alpha-quartz SiO2 in P3221, C on Si's site next to interstitial K, charge 0, C1 symmetry, local vibrational mode: the highest of 3, mainly a stretch of O-C
functional: r²SCAN
remark: its lab check passed, but had no case like this
harmonic wavenumber: 1352 cm-1
harmonic wavenumber (¹³C in place of ¹²C at the defect's C): 1331 cm-1
harmonic wavenumber (¹⁸O in place of ¹⁶O at an O 1.32 Å from the defect's C): 1320 cm-1